Simulation summary

monoclinic BiSbTe3 in No. 10, interstitial Cr (Cr(i)), chemically ordered alloy, growth conditions giving the lowest formation energy, Δμ(Cr) = -0.82 eV with respect to elemental Cr | r2SCAN+rVV10 with HSE06 band edges (remark: an unsure finite-size correction; a lower state may be missing; not checked against measurements) | E_form at the VBM (q = +2) 0.79 eV | E_form at the VBM (q = +1) 1.02 eV | formation energy for EF in the middle of the band gap 1.33 eV